| crystal | symmetry | case | method | remark | result |
|---|---|---|---|---|---|
| hydroxylated monoclinic ZrO2(-111) with 4.5 bridging OH nm⁻² | - | tetrakis(dimethylamido)hafnium adsorbed on a full inhibitor layer of butylphosphonic acid (bound by BuPO3H2 + OH* → PC4H10O3* + H2O; 4.5 per nm²), less one molecule per cell,, 1.33 nm² cell | ωB97M-V//r²SCAN+rVV10 | not checked against measurements; the reference layer relaxed to a lower form | non-dissociative adsorption energy (negative if bound) -0.92 eV |
| polar orthorhombic (Pca21) HfO2 with La on 6.25% of the cation sites and F on 3.12% of the anion sites | - | stress-free, one quasi-random Hf30La2O62F2 cell | DFT (PBEsol) | not checked against measurements | Hill-averaged bulk modulus 208 GPa; shear modulus (Voigt–Reuss–Hill average) 101 GPa |
| dissociation of adsorbed BHOC(CH3)(CHC(CH3)(O)) into adsorbed BOC(CH3)(CHC(CH3)(O)) and an adsorbed H atom on the (111) surface of Rh | - | - | harmonic transition-state theory on RPBE//rev-vdW-DF2 | - | log10(k_rev/s⁻¹) at 300 °C, per site at unit coverages 11.0 |
| cubic titanium carbide | Fm-3m | Au_C | r2SCAN meta-GGA | - | Bader charge on Au -0.82 e; Au magnetic moment 0.0 μ_B; V_rel 17.5 Å3; shortest Au-Ti interatomic distance 2.44 Å; shortest Au-C interatomic distance 3.07 Å |
| cubic nickel monoaluminide | Pm-3m | (110) antiphase boundary, with a shift of 1/2[1-11], after sliding sideways from the ideal structure, under 3% compressive strain along the plane's normal, counting the work against that constant stress | RPBE on r²SCAN geometries | the same calculation in r2SCAN missed its lab check | planar fault energy 541 mJ/m² |
| substitutional defect Si_Ga in an unsupported GaS sheet one monolayer thick | - | - | r²SCAN+rVV10 | a lower bound, as the guest's own compounds aren't counted; not checked against measurements | neutral dopant formation energy in Ga-rich conditions with diamond-structure Si as the dopant reference 2.03 eV; neutral dopant formation energy in S-rich conditions with diamond-structure Si as the dopant reference 0.56 eV |
| SiH2(NHtBu)2 adsorbed on bare anatase TiO2(101) | - | coverage 0.52 per nm², reacted: its Si on 1 O, rearranged, and in the adsorbate 1 Si-H bond opened and 1 N-H bond formed | rev-vdW-DF2//r²SCAN+rVV10 | not checked against measurements; electrons probably enter the slab's conduction band, so it's sensitive to the cell and method; other products may be lower | reactive chemisorption energy, gas-phase reference (negative = exothermic) -1.84 eV |
| polar tetragonal (P4mm) BaTiO3(001) slab between the (001) faces of two short-circuited iridium electrodes | - | 16 cation planes thick, ending in TiO2 below and BaO above, fcc Ir strained to fit the film, abrupt single-domain model | RPBE on r²SCAN+rVV10 geometries | not checked against measurements | net energy change on reversing the polarization from down to up -1.23 J m-2 |
| oxidative addition (OA) of gaseous CH3CH2I to gaseous Ir(acac)(CO) giving gaseous Ir(C2H5)(acac)I(CO) | - | acac: acetylacetonate | transition-state theory with Eckart tunneling on PBE0-D3(BJ)//ωB97X-D3(BJ) | the same calculation in ωB97M-V missed its lab check on rates; overstated, as the saddle lies below the reactants; may be far slower at low pressure; backside and radical paths weren't searched | log10 rate constant (cm3 molecule-1 s-1, 100 °C, high-P limit) -9.7; log10 rate constant (cm3 molecule-1 s-1, 200 °C, high-P limit) -9.7; log10 rate constant (cm3 molecule-1 s-1, 300 °C, high-P limit) -10.1; log10 rate constant (cm3 molecule-1 s-1, 400 °C, high-P limit) -10.8 |
| bare W(110) | - | reaction [C4H10O3Si]H* + HfCl4 → [C4H10O3Si]HfCl3* + HCl at a full inhibitor layer of butyltrihydroxysilane (bound by Si(nBu)(OH)3 → SiC4H11O3* + ½ H2; 5.4 per nm²), less one molecule per cell,, 1.48 nm² cell, gas at 10 Pa | transition-state theory on r²SCAN+rVV10 | not checked against measurements; from a constrained structure, not a true saddle; the reference layer relaxed to a lower form; with estimated vibrations | activation energy for reaction out of the adsorbed state from the Arrhenius equation at 250 °C 0.45 eV; log10 of the frequency factor for reaction of the adsorbed molecule in s⁻¹ at 250 °C 11.3; log10 of the first-order rate constant for reaction of the adsorbed species, in s⁻¹, at 250 °C 6.9; log10 of the reactive sticking probability at 250 °C -6.8 |
| gas-phase ligand-exchange reaction MoBr4 + Si2H6 → MoHBr3 + SiH3SiH2Br | - | - | transition-state theory with Eckart tunneling on PW6B95-D3(BJ)//ωB97X-D3(BJ) | not checked against measurements | log10 rate constant (cm3 molecule-1 s-1, 100 °C, high-P limit) -25.6; log10 rate constant (cm3 molecule-1 s-1, 200 °C, high-P limit) -23.1; log10 rate constant (cm3 molecule-1 s-1, 300 °C, high-P limit) -21.4; log10 rate constant (cm3 molecule-1 s-1, 400 °C, high-P limit) -20.2 |
| gas-phase dissociative ionization e⁻ + LiMe → Li⁺ + CH3 + 2 e⁻ | - | - | ωB97M-V//ωB97X-D3(BJ) | not checked against measurements | thermochemical reaction threshold ΔE(0 K) 7.48 eV |